Simulation summary

formula & symmetry & theory & result \\
\hline
Ni7PdSi8 & P-1 & DFT-r2SCAN & palladium electric field gradient (Vzz) 3.65 ×10²¹ V/m²; asymmetry parameter of the electric field gradient at Pd 0.29; magnitude of the Pd quadrupole coupling constant 58.2 MHz; highest Pd NQR frequency 17.2 MHz \\
MnPt2Cu & I4/mmm & DFT-r2SCAN & manganese electric field gradient (Vzz) -1.80 ×10²¹ V/m²; asymmetry parameter of the electric field gradient at Mn 0.07; magnitude of the Mn quadrupole coupling constant 14.4 MHz; highest Mn NQR frequency 4.30 MHz; copper electric field gradient (Vzz) -2.02 ×10²¹ V/m²; asymmetry parameter of the electric field gradient at Cu 0.05 \\
(H3O)Cl·5H2O & Pbcm & r2SCAN+rVV10 & chlorine electric field gradient (Vzz) 2.69 ×10²¹ V/m²; asymmetry parameter of the electric field gradient at Cl 0.05; magnitude of the Cl quadrupole coupling constant 5.31 MHz; highest Cl NQR frequency 2.66 MHz \\
Cs6SBr4 & R-3c & r2SCAN+rVV10 & cesium electric field gradient (Vzz) -8.10 ×10²¹ V/m²; asymmetry parameter of the electric field gradient at Cs 0.43; magnitude of the Cs quadrupole coupling constant 0.672 MHz; highest Cs NQR frequency 0.141 MHz; sulfur electric field gradient (Vzz) -0.116 ×10²¹ V/m²; asymmetry parameter of the electric field gradient at S 0.00 \\
Ti2V4Ge3C3 & C2/c & DFT-r2SCAN & titanium electric field gradient (Vzz) -0.44 ×10²¹ V/m²; asymmetry parameter of the electric field gradient at Ti 0.43; magnitude of the Ti quadrupole coupling constant 2.62 MHz; highest Ti NQR frequency 0.551 MHz \\
LiPr(SO4)2 & P21/c & DFT-r2SCAN & lithium electric field gradient (Vzz) -0.088 ×10²¹ V/m²; asymmetry parameter of the electric field gradient at Li 0.97; magnitude of the Li quadrupole coupling constant 0.085 MHz; highest Li NQR frequency 0.049 MHz \\
C13H12AlCl3N2 & P-1 & r2SCAN+rVV10 & aluminum electric field gradient (Vzz) -1.23 ×10²¹ V/m²; asymmetry parameter of the electric field gradient at Al 0.81; magnitude of the Al quadrupole coupling constant 4.35 MHz; highest Al NQR frequency 1.19 MHz \\
TiCuGeAs & P4/nmm & DFT-r2SCAN & titanium electric field gradient (Vzz) -0.12 ×10²¹ V/m²; asymmetry parameter of the electric field gradient at Ti 0.00; magnitude of the Ti quadrupole coupling constant 0.719 MHz; highest Ti NQR frequency 0.154 MHz; copper electric field gradient (Vzz) 1.99 ×10²¹ V/m²; asymmetry parameter of the electric field gradient at Cu 0.00 \\
Cr23C6 & Fm-3m & DFT-r2SCAN & carbon electric field gradient (Vzz) 0.49 ×10²¹ V/m²; asymmetry parameter of the electric field gradient at C 0.32 \\
Y2MgS4 & Cmc21 & DFT-r2SCAN & magnesium electric field gradient (Vzz) -0.60 ×10²¹ V/m²; asymmetry parameter of the electric field gradient at Mg 0.25; magnitude of the Mg quadrupole coupling constant 2.90 MHz; highest Mg NQR frequency 0.859 MHz \\
Ta3Nb2W3 & Immm & DFT-r2SCAN & niobium electric field gradient (Vzz) 1.05 ×10²¹ V/m²; asymmetry parameter of the electric field gradient at Nb 0.60; magnitude of the Nb quadrupole coupling constant 8.15 MHz; highest Nb NQR frequency 1.32 MHz \\
LaNi6Zn6 & Immm & DFT-r2SCAN & lanthanum electric field gradient (Vzz) -3.23 ×10²¹ V/m²; asymmetry parameter of the electric field gradient at La 0.00; magnitude of the La quadrupole coupling constant 16.1 MHz; highest La NQR frequency 3.44 MHz \\
Co3RhGa4 & Pmmm & DFT-r2SCAN & rhodium electric field gradient (Vzz) 0.67 ×10²¹ V/m²; asymmetry parameter of the electric field gradient at Rh 0.97 \\
ZrTa2Pd9 & I4/mmm & DFT-r2SCAN & zirconium electric field gradient (Vzz) -4.41 ×10²¹ V/m²; asymmetry parameter of the electric field gradient at Zr 0.00; magnitude of the Zr quadrupole coupling constant 18.8 MHz; highest Zr NQR frequency 5.63 MHz; tantalum electric field gradient (Vzz) -9.02 ×10²¹ V/m²; asymmetry parameter of the electric field gradient at Ta 0.00 \\
Zr3GeN2 & P63/mmc & DFT-r2SCAN & germanium electric field gradient (Vzz) -20.2 ×10²¹ V/m²; asymmetry parameter of the electric field gradient at Ge 0.00; magnitude of the Ge quadrupole coupling constant 96.0 MHz; highest Ge NQR frequency 16.0 MHz; nitrogen electric field gradient (Vzz) -0.23 ×10²¹ V/m²; asymmetry parameter of the electric field gradient at N 0.00 \\
Sr2MgCu3As4 & P-4m2 & DFT-r2SCAN & strontium electric field gradient (Vzz) 1.76 ×10²¹ V/m²; asymmetry parameter of the electric field gradient at Sr 0.20; magnitude of the Sr quadrupole coupling constant 13.0 MHz; highest Sr NQR frequency 2.16 MHz; magnesium electric field gradient (Vzz) -0.10 ×10²¹ V/m²; asymmetry parameter of the electric field gradient at Mg 0.00 \\
CoFeSb4O12 & Cmmm & r2SCAN+U & cobalt electric field gradient (Vzz) -11.3 ×10²¹ V/m²; asymmetry parameter of the electric field gradient at Co 0.04; magnitude of the Co quadrupole coupling constant 115 MHz; highest Co NQR frequency 24.6 MHz; iron electric field gradient (Vzz) 17.8 ×10²¹ V/m²; asymmetry parameter of the electric field gradient at Fe 0.11 \\
BaPbTeO6 & P312 & DFT-r2SCAN & barium electric field gradient (Vzz) -8.80 ×10²¹ V/m²; asymmetry parameter of the electric field gradient at Ba 0.00; magnitude of the Ba quadrupole coupling constant 50.2 MHz; highest Ba NQR frequency 25.1 MHz; lead electric field gradient (Vzz) 15.0 ×10²¹ V/m²; asymmetry parameter of the electric field gradient at Pb 0.00 \\
K3Li2Ba3Al4O2(BO3)6F & P-62c & DFT-r2SCAN & potassium electric field gradient (Vzz) 1.71 ×10²¹ V/m²; asymmetry parameter of the electric field gradient at K 0.92; magnitude of the K quadrupole coupling constant 2.49 MHz; highest K NQR frequency 1.41 MHz; lithium electric field gradient (Vzz) 0.048 ×10²¹ V/m²; asymmetry parameter of the electric field gradient at Li 0.00 \\
NaGe(CO3)(PO4) & P21/m & DFT-r2SCAN & sodium electric field gradient (Vzz) 1.26 ×10²¹ V/m²; asymmetry parameter of the electric field gradient at Na 0.85; magnitude of the Na quadrupole coupling constant 3.16 MHz; highest Na NQR frequency 1.76 MHz; germanium electric field gradient (Vzz) -3.98 ×10²¹ V/m²; asymmetry parameter of the electric field gradient at Ge 0.20 \\
CrI2 & C2/m & r2SCAN+U+rVV10 & chromium electric field gradient (Vzz) -4.65 ×10²¹ V/m²; asymmetry parameter of the electric field gradient at Cr 0.01; magnitude of the Cr quadrupole coupling constant 16.9 MHz; highest Cr NQR frequency 8.43 MHz; iodine electric field gradient (Vzz) -19.1 ×10²¹ V/m²; asymmetry parameter of the electric field gradient at I 0.35 \\
YPaN2Se & I4mm & DFT-r2SCAN & yttrium electric field gradient (Vzz) 6.41 ×10²¹ V/m²; asymmetry parameter of the electric field gradient at Y 0.00; protactinium electric field gradient (Vzz) 52.9 ×10²¹ V/m²; asymmetry parameter of the electric field gradient at Pa 0.00; nitrogen electric field gradient (Vzz) 1.23 ×10²¹ V/m²; asymmetry parameter of the electric field gradient at N 0.61 \\
MnTaVO6 & P-31c & r2SCAN+U & oxygen electric field gradient (Vzz) 3.32 ×10²¹ V/m²; asymmetry parameter of the electric field gradient at O 0.45; magnitude of the O quadrupole coupling constant 2.05 MHz; highest O NQR frequency 0.594 MHz \\
C11H14N2OS & P-1 & r2SCAN+rVV10 & oxygen electric field gradient (Vzz) -15.6 ×10²¹ V/m²; asymmetry parameter of the electric field gradient at O 0.08; magnitude of the O quadrupole coupling constant 9.67 MHz; highest O NQR frequency 2.90 MHz; sulfur electric field gradient (Vzz) 20.6 ×10²¹ V/m²; asymmetry parameter of the electric field gradient at S 0.67 \\